Calculated properties

According to ωB97M-V/C-PCM//B3LYP-D4, HF-induced splitting of GaF2(H2O)-NHGa(OH)2(H2O) (GaN model cluster) at its Ga–N bond under aqueous conditions (extra explicit waters: 3, etchant: 1 M, path: new group binds to the metal first) (remark: this method missed its lab check; includes the metal's uptake of water; the metal may hold too few waters; forms with a further bridge, which can be much lower, were left out) has a ΔGRC relative to isolated reactants (T = 25 °C) of -5.3 kJ/mol, a free energy of TS1 (Ga–F formation with H transfer) relative to the isolated reactants at 25 °C of 7.5 kJ/mol, an intermediate free energy referenced to the free reactants (bond not yet broken, entering group other than water bonded to the metal, 25 °C) of -24.2 kJ/mol, a free-energy change from the separated reactants to the second transition state (Ga–N bond scission accompanied by hydrogen transfer) at 25 °C of 22.2 kJ/mol and a Gibbs free energy change from the separated reactants to the product complex at 25 °C of -62.1 kJ/mol.
According to r2SCAN+rVV10//rev-vdW-DF2, the reaction MoH2Cp2* → MoHCp2* + H* on Mo(321) precovered with 10.8 NH per nm² (supercell area of 1.67 nm²) (remark: the same calculation in rev-vdW-DF2 missed its lab check on clean surfaces' barriers; no saddle, as the path falls straight to the products; the top lies below the separated reactants or products) has a maximum energy along the proposed reaction path, relative to the gas-phase reactant of -0.87 eV.
According to r²SCAN, α-Ga2O3 (R-3c) with Ge at 6.25% of the Ga positions and a dopant density of 2.6 × 10²¹ /cm³ (periodic dopants in charge state q = 0, undoped lattice parameters from r2SCAN, w/o SOC) (remark: not checked against measurements) has a root-mean-square matrix element for electron scattering by dopants, multiplied by the cell volume, at wavevector transfer 0.86 Å⁻¹ and 1.91 eV from the band edge of 68 eV Å³.
According to r2SCAN ΔSCF on r2SCAN+rVV10 geometries, a Cl atom (bonded to Si; one of 4 alike) of intact adsorbed Si2Cl6 on clean (10-10) surface of AlN (1.08 nm⁻² coverage) (remark: not checked against measurements; at best metastable, as a reacted form is lower) has a Cl 2p3/2 XPS chemical shift referenced to the Cl atom bonded to Si in the free Si2Cl6 molecule of -0.53 eV, an initial-state contribution to the Cl 2p3/2 core-level shift relative to Cl bonded to Si in gas-phase Si2Cl6 of 0.62 eV and a final-state component ΔE_final of the Cl 2p3/2 shift from Cl bonded to Si in Si2Cl6 gas of -1.15 eV.
At the RPBE//r2SCAN+rVV10 level, the ligand transfer F* + B(OCH3)3 → OCH3* + BF(OCH3)2, which hands OCH3 to a top Hf atom (originally bonded to 5 F and 3 O) on fluorinated monoclinic HfO2(-111), with 18.3 F per nm² (1.31 nm² cell) (remark: not checked against measurements; other bonds change too; the product has a lower form; the starting site has a lower form; the surface is metastable, as it has a lower form) shows an energy of the separated products relative to the separated reactants of 0.14 eV and an energy to desorb the gaseous product of -1.29 eV.
At the r2SCAN+rVV10 level, interstitial B in GeAsSe (Pnna, orthorhombic) shows a r_min(B–As), charge state q = 0 of 2.05 Å, a r_min(B–As), charge state q = -2 of 2.05 Å and a r_min(B–As), charge state q = -3 of 2.07 Å.
According to HSE06-D3(BJ)//r2SCAN+rVV10, the etch step (*O)3SiF + HCl(g) + H2O(g) → (*O)2SiClF + *OH + H2O(g) (HCl breaking the Si-O back bond, with H2O as the proton's relay) on α-cristobalite SiO2(101) slab terminated by 4.9 single Si–OH groups per nm² of surface (cell area 1.63 nm²) (remark: r2SCAN+rVV10 missed its lab check on barriers; a higher saddle may lie on the way; a proton is already shared or passed in the adsorbed state) has a ΔE‡ relative to the adsorbed reactants of 1.95 eV.
At the HSE06-D3(BJ)//r2SCAN+rVV10 level, a neutral Ge atom on Ga's site in clean GaAs(110) surface (1.35 nm² supercell) (remark: r2SCAN+rVV10 missed its lab check) shows a ΔE_seg from layer 6 to the surface layer, negative when the atom prefers the surface layer of -0.98 eV and an energy change on moving the atom from the sixth layer to the third layer of -0.19 eV.
According to optB88-vdW//rev-vdW-DF2, Cl loss from SiHCl3* to give SiHCl2* and Cl* on the Si-terminated (110) facet of Mo3Si already carrying 7.4 Br adatoms per nm² (supercell area of 1.35 nm²) (remark: the same calculation in rev-vdW-DF2 missed its lab check on clean surfaces' barriers; an adsorbed state may be short-lived; the barrier may be too high, as the path starts above the reactants' lowest state; the layer rearranges into a higher form than its reference, and a lower one may exist; a lower path may have been missed) has an Ea,rev (from separately adsorbed products) of 0.44 eV.
At the optB88-vdW//rev-vdW-DF2 level, the reaction SiI2OH* → SiIOH* + I* on Mo/Si-terminated tetragonal MoSi2(110) (remark: not checked against measurements) shows a reaction energy for separately adsorbed reactants and products of 0.12 eV.
At the PBEsol level, the band of the Ga-C stretch of CH3 bonded to Ga (one mode per cell) at the reacting site before the step AlMe2* → AlMe* + Me* (earlier: AlMe3 monomer dissociates at its bond to Me) on bare amorphous InGaZnO4 (1.2 nm² cell) (remark: such values missed their lab check in r2SCAN+rVV10; one small patch, and a learned potential made the glass) shows a harm. freq. of 577 cm⁻¹.
At the r2SCAN ΔSCF on HSE06 geometries level, an O atom (bonded to 2 In at 2.06 to 2.10 Å and 1 Hf at 2.17 Å; 4.1 Å from the defect's centre; 1.4 Å into the amorphous In2O3 from the interface) at Al on In's site with added H (charge +1; 1.0 Å into the amorphous HfO2 from the interface) in a stack of amorphous HfO2 on amorphous In2O3 (remark: atoms' shifts narrowly missed their lab check; one small model of the interface) shows an O 1s chemical shift relative to the same atom in the absence of the defect of -0.41 eV.
At the rev-vdW-DF2 level, O3 on the (0001) surface of ruthenium precovered with 4.9 C2H5 species per nm² (supercell area of 1.02 nm²) (remark: this method missed its lab check on clean surfaces; includes a transfer of charge that depends on the cell, and is probably overstated; an adsorbed state may be short-lived; only a state on top of the layer, and a chemisorbed one may have been missed; it may split as it lands; the layer has a lower arrangement that the search missed; the search may have missed a lower arrangement of the layer) shows a chemisorption or physisorption energy (negative if bound) of -1.09 eV.
At the ωB97M-V/SMD//B3LYP-D4 level, H3PO4-induced splitting of In(OH)F(H2O)-NHIn(OH)2(H2O) (InN model cluster) at its In–N bond under aqueous conditions (extra explicit waters: 3, etchant: 1 M, path: new group binds to the metal first) (remark: this method missed its lab check; includes the metal's uptake of water; the metal may hold too few waters; forms with a further bridge, which can be much lower, were left out) shows a ΔGRC relative to isolated reactants (T = 25 °C) of -80.3 kJ/mol, a relative Gibbs energy of TS1 (In-O formation, 25 °C, separated reactants taken as zero) of -60.8 kJ/mol, an intermediate free energy referenced to the free reactants (bond not yet broken, entering group other than water bonded to the metal, 25 °C) of -97.8 kJ/mol, a free-energy change from the separated reactants to the second transition state (In–N bond scission accompanied by hydrogen transfer) at 25 °C of -29.1 kJ/mol and a Gibbs free energy change from the separated reactants to the product complex at 25 °C of -116.3 kJ/mol.
According to DD-PBE0 on HSE06 geometries, Y on La's site next to Y on La's site in hexagonal La2O3 (P-3m1) (charge -1, spin 1/2, about C1 symmetry) (remark: the defect's images may have set the spin's place) has a total spin-up minus spin-down population of the La atoms of 0.47 electrons, a total spin-up minus spin-down population of the O atoms of 0.48 electrons and a total spin-up minus spin-down population of the Y atoms of 0.05 electrons.
At the transition-state theory on ωB97M-V//r2SCAN+rVV10 level, the reaction H2(g) + CH3* → H* + CH4(g) (exchange with a surface group; the molecule's H atom bonds to the surface group's C atom, and the rest of the molecule stays on the surface) at a surface Ga atom on otherwise clean GaAs(111)A (2×2) (next to an H-covered As atom, in-plane cell area 1.66 nm²) (remark: not checked against measurements) shows a log10(rate/s⁻¹) per free site from the gas at 1 Torr, 400 °C of -9.2, a log10(rate/s⁻¹) per free site from the gas at 1 Torr, 550 °C of -7.0 and a log10(rate/s⁻¹) per free site from the gas at 1 Torr, 700 °C of -5.4.
According to r2SCAN on HSE06 geometries, a native O interstitial next to Ti replacing Zr in m-zirconium dioxide (charge +1, spin 1/2, about C1 symmetry, nucleus: Ti with 7 O at 1.87 to 2.35 Å, part of the defect, 2.98 Å from the atom with the most spin) (remark: transition-metal guests' couplings missed their lab check; in a test radical the isotropic part was over 25% off the all-electron value) has an A_iso(⁴⁷Ti) of 1.20 MHz and an A_dip(⁴⁷Ti) (A∥ = A_iso + 2A_dip) of 0.09 MHz.
According to HSE06, vanadium replacing Si next to Cl replacing C in 4H-silicon carbide (4H, charge -1, S = 3/2, hexagonal C and Si sites, approx. Cs symmetry) has a total spin-up minus spin-down population of the C atoms of 0.19 electrons, a total spin-up minus spin-down population of the Cl atoms of 0.09 electrons, a total spin-up minus spin-down population of the Si atoms of 0.36 electrons and a total spin-up minus spin-down population of the V atoms of 2.36 electrons.
According to PBEsol, the perovskite polymorph of KTaO3 ((110) film at +2% biaxial strain, space group Cmm2, pseudocubic axes a ≤ b, single domain at 0 K and fixed strain) (remark: the same calculation in r2SCAN+rVV10 missed its lab check; the cell is polar, so this may be a frozen ferroelectric's response; the soft mode is very sensitive to the pseudopotentials) has an effective out-of-plane k value over ±1 MV/cm of 138, an out-of-plane induced polarization at 1 MV/cm of 12.11 μC/cm2 and a capacitive energy density at 1 MV/cm (E ⊥ film plane) of 5.12 J/cm³.
At the HSE06 + one-dimensional multiphonon theory level, Bi replacing Y in cubic yttria (Y site with 6 O ligands, mean bond length 2.28 Å, net spin moment 0 μB when the charge is 0 and 1 μB when it is -1) (remark: one charge is never the lowest (negative U); such values missed their lab check badly, and real capture can be far faster) shows a direct multiphonon electron capture cross-section at 300 K, charge state 0 of 3.9e-15 cm², a direct multiphonon electron capture cross-section at 150 K, charge state 0 of 5.8e-15 cm², a direct multiphonon electron capture cross-section at 450 K, charge state 0 of 3e-15 cm², an electron trapping coefficient at 300 K via direct multiphonon emission, trap charge state 0 prior to capture of 6.3e-08 cm³/s and an activation energy of the electron capture cross-section near 300 K, charge state 0 of -0.02 eV.
According to RPBE ΔSCF on r2SCAN+rVV10 geometries, an O atom (bonded to C and Si, and to Ti of the surface; O-C 1.42 Å, O-Si 1.78 Å, O-surface Ti 2.10 Å; one of 2 alike) of intact adsorbed Si(OEt)4 on clean (100) surface of TiN (0.86 nm⁻² coverage) (remark: not checked against measurements; the hole is probably overscreened in this small cell) has a core-level O 1s binding-energy shift (relative to O bonded to C and Si in gaseous Si(OEt)4, after adding the adsorbate-free surface's work function) of -2.05 eV.
At the HSE06 on r2SCAN geometries level, Mo on Si's site at the 90° Shockley partial in Si (Fd-3m) (Burgers vector 1/6⟨112⟩, line along ⟨110⟩, glide plane (111), core structure: glide set, with the single-period reconstruction, one defect per 15.4 Å of line) (remark: not checked against measurements) shows an equilibrium charge state q at the dislocation core for EF = E_VBM + Eg/2 of -1 e, a stable q (bulk site, EF − EV = Eg/2) of 0.00 e, a charge transition level ε(0/-1) at the dislocation core, relative to the bulk VBM of 0.54 eV and a (0/-1) transition level above the bulk valence band maximum for the defect in bulk material of 1.12 eV.
According to ωB97M-V//r2SCAN+rVV10, the ligand transfer F* + HCOOH → HCOO* + HF, which hands HCOO to a top Mg atom (originally bonded to 5 F) on (110) surface of MgF2 (1.58 nm² supercell) (remark: not checked against measurements) has an adsorption energy of the reactant in the initial state, negative when bound of -1.49 eV, an energy of the separated products relative to the separated reactants of -0.42 eV, a reaction energy with products still adsorbed, relative to the separated reactants of -1.60 eV and an energy to desorb the gaseous product of 1.17 eV.
According to ωB97M-V/C-PCM//B3LYP-D4, aqueous Zr–N bond cleavage by H2O in ZrF3-NH2 (oxidized Zr nitride surface cluster) (hydrolysis in pure water, 3 additional explicit water molecules) (remark: this method missed its lab check; the metal has fewer neighbors than in many solids, so may react far more easily than its film; the metal may hold too few waters; ωB97M-V's barriers on metals are below measured ones) has an overall free-energy barrier ΔG‡ (25 °C, largest climb from the reactants or any earlier minimum) of 49.4 kJ/mol and a log10 of the reaction rate per bond in 1/s from the Eyring equation for pure water at 25 °C of 4.1.
At the r2SCAN+rVV10 level, the ligand transfer F* + TiCl4 → Cl* + TiFCl3, which hands Cl to a top Ga atom (originally bonded to 5 F) on GaF3 (amorphous) (1.39 nm² supercell) (remark: one site of one small amorphous model) shows a zero-point energy correction to the reaction energy, from separated reactants to separated products of 0.00 eV.
At the HISS + one-dimensional multiphonon theory with HSE06 coupling level, a native N interstitial next to interstitial H in hexagonal gallium nitride (net magnetization 1 μB (q = +1), 0 μB (q = 0)) (remark: other routes probably dominate; depends on where the coupling is taken; such values missed their lab check badly, and real capture can be far faster) shows a direct multiphonon electron capture cross-section at 300 K, charge state +1 of 3.7e-19 cm².
At the binary-encounter-Bethe (BEB) theory on Hartree-Fock orbitals with an ωB97M-V threshold level, gaseous GeMe3F (name: fluorotrimethylgermane) (remark: this method missed its lab check) shows a maximum total electron-impact ionization cross section of 12.5 Å².
According to RPBE, Cu interstitial at the (11-22) twin boundary in WC-type TaN (A = 0.84 nm² per solute) (remark: not checked against measurements) has a segregation energy for the energetically preferred site, interstitial solute in bulk TaN as reference (negative = stable segregation) of -7.26 eV.
At the r²SCAN level, Al diffusing by the vacancy mechanism in rhodium silicide (Pnma, orthorhombic) (Si sublattice, paired with V_Si, lattice parameters b < a < c, rich limits at the elemental references or the onset of spontaneous vacancy formation, other compounds not considered) (remark: this method missed its lab check; diffusion in real samples may be far faster) shows a Q with thermal equilibrium vacancies (Rh-rich limit) of 2.22 eV and a Q with thermal equilibrium vacancies (Si-rich limit) of 3.91 eV.
At the HISS level, oxygen interstitial near the heterointerface of an amorphous Al2O3 film on amorphous SiO2 (5.5 Å into the amorphous SiO2 from interface 1, bonded to 2 Si at charge +1, bonded to 2 Si at charge -2, Fermi level at the VBM of amorphous Al2O3, against O2 molecules) (remark: one site in one model; the defect moves or rebonds away from this site; not converged with the cell's size; not checked against measurements) shows a formation energy for a defect charge of +1 of -0.40 eV and a formation energy for a defect charge of 0 of 0.77 eV.
According to DD-PBE0 on HSE06 geometries, Cd replacing In in cubic indium(III) oxide (charge 0, spin 1/2, on the In site with 6 O at a mean 2.19 Å, about C2 symmetry, nucleus: In with 6 O at 2.14 to 2.23 Å, 4.33 Å from the atom with the most spin, mean of 2 alike) (remark: the sign means little, as η is near 1) has a CQ(¹¹⁵In) of 124 MHz.
According to harmonic transition-state theory on RPBE//rev-vdW-DF2, H2O* + Cl* → HCl* + OH* on Al-terminated Ni2Al3(10-11) (remark: a lower minimum lies just before the saddle) has a log10 of the forward rate constant in s⁻¹ at 200 °C, per site at unit coverages of 7.2, a log10 of the forward rate constant in s⁻¹ at 300 °C, per site at unit coverages of 8.3 and a log10 of the forward rate constant in s⁻¹ at 400 °C, per site at unit coverages of 9.0.